Computed values

r²SCAN+rVV10 predicts that C3H4KN7O (P21) has a hole density of states mass of 8.1 m_e, an effective density of valence states at 300 K of 5.8e+20 per cm³ and a distance to the next valence band of 0.00 eV.